With PBEsol, we obtain for CoNi2PdGe4 (cobalt nickel palladium germanide) (Pm) a volumetric mass density of 8.700 g/cc, a nearest-neighbor distance averaged over all atoms of 2.349 Å, an a-axis lattice constant of 5.397 Å, a length of lattice vector b of 3.424 Å, a c-axis length of 5.922 Å and an interaxial angle β in the conventional cell of 90.43 degrees.